Simulation summary

Crystal & Symmetry & Case & Functional & Remark & Energy relative to the Imm2 structure [meV/atom] \\
\hline
SnS (tin(II) sulfide) & P6$_{3}$/mmc, #194 & - & MACE-MPA-0 (machine-learned potential) & - & 94.76 \\
sulvanite-type copper vanadium selenide & - & started as Cmm2 & PBEsol & - & -137.4 \\
TiPtO$_{4}$ & Cmmm, #65 & - & SCAN+rVV10 & - & -11.13 \\
YAgAl & Pnma & - & LDA & doubtful: it includes the strain energy of another functional's geometry & 7.82 \\